DFT results

zinc-blende GaSb (F-43m), vacancy of Ga, charge -3, atom: Sb with 3 Ga at 2.63 to 2.64 Å, 2.3 Å from the defect / r²SCAN / ground-state q_Bader(Sb): -0.20 e / change in Sb Bader charge relative to the perfect crystal: 0.11 e